Task: estimate the r2SCAN+rVV10 result for orthorhombic CsS(101) on orthorhombic CdP2(100), lattice match 2.
Answer: work of interfacial separation 0.500 J m⁻², smallest cross-interface atomic separation 2.58 Å and interfacial dipole -3.11 eV

Task: estimate the r2SCAN+rVV10 result for tetragonal SrS2(100) on rhombohedral Bi2Te3(0001).
Answer: work of interfacial separation 0.356 J m⁻², smallest cross-interface atomic separation 3.34 Å and interfacial dipole -0.0708 eV